First-principles data

crystal; space group; system; theory; remark; result; experiment
wurtzite GaN; P63mc; C on N's site; G0W0 from r2SCAN + r2SCAN relaxation energies; "the host's gap may be too narrow; not converged with the cell's size; not checked against measurements"; (0/−) defect level above the top of the valence band 0.85 eV; GaN (P63mc): defect level above the valence band = 0.89 eV (for C, acceptor, N site)
N on O's site in amorphous In-Ga-Zn oxide (In:Ga:Zn = 4:1:1); -; at an O site originally bonded to Zn at 2.02 Å, In at 2.16 Å, In at 2.16 Å, In at 2.39 Å; r2SCAN; "a learned potential made the glass; not checked against measurements, and a related check on crystals missed; one site in one model"; (+/−) defect level above the top of the valence band 0.59 eV; -
oxygen interstitial defect in a-In-Ga-O, In/Ga = 3/1; -; at a site where it rests at charge 0 as a peroxide ion, with O bonded to In at 2.12 Å, In at 2.13 Å, In at 2.63 Å, and O bonded to In at 2.16 Å, In at 2.41 Å, In at 2.54 Å; r2SCAN; "a learned potential made the glass; not checked against measurements, and a related check on crystals missed; one site in one model"; (0/2−) defect level above the top of the valence band 0.82 eV; -
monoclinic HfO2; -; F at the O position paired with N in an interstitial position, ground-state configuration in each charge state; r2SCAN; "the pair may not be bound; not checked against measurements"; "(3+/2+) defect level above the top of the valence band 1.05 eV; shift per unit pressure of the (+3/+2) defect level measured from the valence band edge, ET − EV -14 meV/GPa; pressure coefficient of the energy separation from the (+3/+2) level up to the CBM 20 meV/GPa"; -
CuAu-ordered Ga0.5Al0.5As; P-4m2; Si at the As position, atomically ordered alloy; HSE06; "may be too deep; not checked against measurements"; "(0/−) defect level above the top of the valence band 0.20 eV; (0/−) defect level below the bottom of the conduction band 1.65 eV"; -
free-standing 2H-MoS2 monolayer with Sn at the S site; -; -; r2SCAN+rVV10; such values missed their lab check; "(2+/+) defect level above the top of the valence band -0.70 eV; (2+/+) defect level below the bottom of the conduction band 2.46 eV; vacuum-aligned ε(+2/+1) -6.86 eV; (+/0) defect level above the top of the valence band 0.17 eV; (+/0) defect level below the bottom of the conduction band 1.60 eV; vacuum-aligned ε(+1/0) -5.99 eV"; -
a vacancy of Se in free-standing monolayer 1T-SnSe2; -; -; r2SCAN+rVV10; "depends on the cell's size; the carrier is lower when delocalised; such values missed their lab check"; "(0/2−) defect level above the top of the valence band 1.64 eV; (0/2−) defect level below the bottom of the conduction band -0.54 eV; vacuum-aligned ε(0/-2) -4.69 eV"; -
interstitial O in amorphous In-Zn oxide (In:Zn = 1:3); -; at a site where it rests at charge 0 as a peroxide ion, with O bonded to Zn at 1.98 Å, In at 2.13 Å, and O bonded to Zn at 1.95 Å, Zn at 2.16 Å, Zn at 2.19 Å; HSE06; "a learned potential made the glass; not checked against measurements, and a related check on crystals missed; one site in one model"; (0/2−) defect level above the top of the valence band 1.32 eV; -
free-standing 2H-WSe2 monolayer with Ag at the W site; -; -; r2SCAN+rVV10; such values missed their lab check; "(−/2−) defect level above the top of the valence band 2.07 eV; (−/2−) defect level below the bottom of the conduction band -0.37 eV; vacuum-aligned ε(-1/-2) -3.27 eV"; -
4H-SiC; -; C self-interstitial, μ_tot(q = 0) = 2 μB, μ_tot(q = -1) = 1 μB, q = -1 in a metastable atomic configuration; HSE06; the spin is unsure; "(0/−) defect level above the top of the valence band 2.80 eV; (0/−) defect level below the bottom of the conduction band 0.34 eV"; -
rhombohedral BaTiO3; R3m; Cr on Ba's site; G0W0 from r2SCAN + r2SCAN relaxation energies; "less sure for a partly filled d or f shell; the host's gap is unsure; not converged with the cell's size; not checked against measurements"; (4+/3+) defect level above the top of the valence band 0.32 eV; -
h-BN (monolayer, free-standing), defect: Pd_N; -; -; rev-vdW-DF2; such values missed their lab check; "(+/0) defect level above the top of the valence band 1.54 eV; vacuum-aligned ε(+1/0) -4.43 eV; (0/−) defect level above the top of the valence band 3.94 eV; vacuum-aligned ε(0/-1) -2.03 eV"; -